According to r2SCAN with HSE06 band edges, the crystalline CuIr/amorphous HfSiO4 interface (remark: a learned potential made the glass; doubtful) has a barrier height Φ_Bp of 3.707 eV. According to r2SCAN+rVV10 with HSE06 band edges, orthorhombic Ta3N5(110) on orthorhombic CaTiO3(010) has a valence band offset (Ta3N5 relative to CaTiO3) of 1.84 eV and a conduction band offset (Ta3N5 relative to CaTiO3) of 0.15 eV. At the r2SCAN+rVV10 level, Fm-3m HfO2(111) on Fm-3m K2O(111) shows an ideal work of separation of 0.26 J m-2, a shortest interatomic distance across the interface of 2.90 Å and an interface dipole of 1.05 eV. At the r2SCAN+rVV10 with HSE06 band edges level, P4/nmm LaCuOSe(100) on I-42m Cu2HgSiTe4(110) shows a valence band offset (LaCuOSe relative to Cu2HgSiTe4) of -0.38 eV and a conduction band offset (LaCuOSe relative to Cu2HgSiTe4) of 1.55 eV.